Calculated properties

Formula; Space group; Functional; Lowest optical phonon at the zone centre (negative if imaginary) [cm⁻¹]
Ni3Sb; Pm-3m; PET-OMat-S (machine-learned potential); 140.8